Calculated properties

| Formula | Space group | Method | Result |
|---|---|---|---|
| V2Mo3Cr | Cmmm | r2SCAN meta-GGA | average partial charge on vanadium by Bader partitioning 0.66 e; average partial charge on molybdenum by Bader partitioning -0.49 e; average partial charge on chromium by Bader partitioning 0.14 e |
| FeSnF6 | P-1 | r2SCAN+U | Fe spin moment magnitude (with SOC) 3.49 Bohr magnetons |